Calculated properties

Within r2SCAN+rVV10, MoO2Cl2 adsorbed on a full inhibitor layer of butanethiol (bound by BuSH → C4H9S* + ½ H2; 6.1 per nm²) on pristine Cu(111) (1.48 nm² cell) is found to have a smallest separation between an Mo atom of the molecule and an H atom of an inhibitor of 3.26 angstrom, a precursor Mo height above the top non-hydrogen atom of the undisturbed layer of 3.3 angstrom and a net charge of the adsorbed molecule by Bader charge analysis of -0.32 e. MoOCl4 adsorbed on a full inhibitor layer of ethanol (bound by EtOH → C2H5O* + ½ H2; 5.9 per nm²) on pristine Mo(110) (1.54 nm² cell) was studied in r2SCAN+rVV10 (remark: the adsorbed precursor is ionized, so this holds only at about one per cell), where its smallest separation between an Mo atom of the molecule and an H atom of an inhibitor equals 2.67 angstrom, its precursor Mo height above the top non-hydrogen atom of the undisturbed layer equals 2.5 angstrom and its net charge of the adsorbed molecule by Bader charge analysis equals -0.89 e. MoO2Cl2 adsorbed on a full inhibitor layer of trimethoxy(propyl)silane (bound by Si(nPr)(OMe)3 → SiC6H15O3* + ½ H2; 1.9 per nm²) on pristine Ru(0001) (1.57 nm² cell) was studied in r2SCAN+rVV10 (remark: it binds more strongly between the inhibitors; the adsorbed precursor is ionized, so this holds only at about one per cell), where its smallest separation between an Mo atom of the molecule and an H atom of an inhibitor equals 2.91 angstrom, its precursor Mo height above the top non-hydrogen atom of the undisturbed layer equals 0.5 angstrom and its net charge of the adsorbed molecule by Bader charge analysis equals -0.62 e.